Simulation summary

Within DD-r2SCAN, C<sub>O</sub>–H<sub>i</sub> in α-quartz SiO<sub>2</sub> (total magnetic moment 0 μB for q = +1 and 1 μB for q = 0) (remark: such values missed their lab check) is found to have a vertical PL energy, conduction band electron captured by the defect at q = +1 of 6.28 eV, a vertical photoionization energy for electron emission from charge state 0 of 8.69 eV, a vertical photoluminescence energy for hole capture at charge 0 of 1.89 eV and a vertical photoionization energy for hole emission from charge state +1 of 4.30 eV.

gaseous OPh (name: phenoxyl radical) was studied in r2SCAN-D4//ωB97X-D3(BJ) (remark: this method's mean absolute error is over its lab check's limit), where its AEA equals 2.16 eV.